PdS2Br6 (P-1), on the lattice of PdSe2Br6 by r2SCAN+D3(BJ) => average electron effective mass 1.76 mₑ